Within ωB97M-V//r²SCAN+rVV10, the etch reaction NiO(s) + 2 HCl(g) + 2 pyridine(g) → NiCl2(py)2(g) + H2O(g) (py = pyridine) of NiO bulk (Fm-3m) (remark: only r2SCAN+rVV10 has a lab check's verdict; a structure isn't fully relaxed; another spin state is close in energy) is found to have a net reaction energy per atom removed of -1.57 eV.